Relaxed structures from a DFT study of the gas-phase ligand exchange ScBr3 + Al(N(CH3)2)3 → Sc(N(CH3)2)Br2 + Al(N(CH3)2)2Br

They can include metastable forms and fragments. Learned potentials proposed many of the starting structures.

The products' complex (1 Al, 3 Br, 6 C, 18 H, 3 N and 1 Sc atoms, singlet), relaxed in ωB97X-D3(BJ):
32
pbc="F F F"
Sc -1.31 -1.82 -0.353
Br 0.397 -3.516 -0.813
Br -1.112 2.749 0.682
Br -3.666 -2.523 -0.397
Al -0.064 0.779 0.18
C 0.256 -1.183 2.267
H -0.152 -2.054 2.808
H 0.552 -0.422 3.009
H 1.155 -1.503 1.727
N -0.745 -0.639 1.33
C -1.98 -0.278 2.062
H -2.748 0.101 1.373
H -2.393 -1.156 2.587
H -1.782 0.517 2.799
C 2.59 -0.23 -0.175
H 3.209 -0.043 -1.076
H 3.292 -0.437 0.659
H 2.026 -1.158 -0.358
N 1.715 0.885 0.12
C 2.465 2.104 0.361
H 1.79 2.943 0.584
H 3.077 2.386 -0.518
H 3.159 1.992 1.218
C -2.162 0.6 -1.794
H -2.858 0.626 -0.943
H -2.639 0.028 -2.607
H -2.016 1.64 -2.127
N -0.874 -0.017 -1.404
C 0.028 -0.081 -2.569
H 0.964 -0.586 -2.304
H 0.273 0.932 -2.931
H -0.444 -0.638 -3.396
